Simulation summary

We ran optB86b-vdW on W2S3Se [Cm] (remark: doubtful: it includes the strain energy of another functional's geometry) and found that its formation energy per atom is -0.87 eV per atom.